First-principles data

We ran r²SCAN on orthorhombic MnFe2B(210) (Pnma) and found that its surface energy γ is 2.68 J m⁻².

When monoclinic bismuth scandium oxide (C2/c) is calculated with r²SCAN+rVV10, averaged at 300 K, the average hole effective mass is 3.10 m_0.

We ran r²SCAN on tetragonal Pt4B (P4/nmm) and found that its calculated VBM–CBM gap is 0.00 eV.

When rhombohedral Ge4SbTe3 (R-3m) is calculated with r²SCAN+rVV10, the volume per atom is 27.6 A^3/atom.

We ran r²SCAN on La3ScMo8Al16 (I4/mmm) and found that its modulus of rigidity is 81 GPa and its Young's modulus E is 201 GPa.

We ran r²SCAN on rhombohedral Cu5Sb2 (R-3m) and found that its density ρ is 7.43 g/cm³, its energy above the convex hull of competing phases is 71 meV per atom, its cohesion energy is 3.44 eV atom⁻¹ and its DOS at EF is 0.43 per eV per atom.

When monoclinic hafnium carbodiimide (C2/c) is calculated with r²SCAN, the volume per atom is 16.3 A^3/atom.

When Ge8AsTe (Cmc21) is calculated with HSE, the calculated smallest valence-to-conduction band separation at the same k-point is 0.87 eV.

When cubic Na4InO(111) (F-43m) is calculated with r²SCAN (remark: perhaps lowered by a distortion), the surface energy γ is 0.22 J m⁻².

We ran r²SCAN on orthorhombic Zr36Ni11SnN12 (Pmm2) and found that its density ρ is 7.13 g/cm³, its energy above the convex hull of competing phases is 15 meV per atom, its cohesion energy is 6.32 eV atom⁻¹ and its DOS at EF is 0.54 per eV per atom.

We ran r²SCAN+rVV10 on tetragonal Li3Ag4Cd6In7S20 (I-4) and found that its volume per atom is 24.0 A^3/atom.

We ran band alignment in G0W0 (on r²SCAN's bands) on the (210) surface of Cs10Mg7Zn3As10 (Pmm2) and found that its quasiparticle ionisation energy (IE) from G_0W_0 is 4.03 eV and its electron affinity χ of the lowest-energy surface from G_0W_0 is 2.45 eV.

We ran r²SCAN+U+rVV10 on monoclinic copper metagermanate (P21/m) and found that its E(lowest non-FM order) − E(FM) is -13.4 meV per magnetic atom.

We ran r²SCAN on monoclinic NiBe16Si16As32 (P2) and found that its E_f is -0.27 eV atom⁻¹.

When orthorhombic SnP2N4(010) (Pna21) is calculated with r²SCAN+rVV10, the surface energy γ is 1.41 J m⁻².

When La4Ir9B2 (P-3m1) is calculated with r²SCAN+rVV10, the E_f is -0.75 eV atom⁻¹.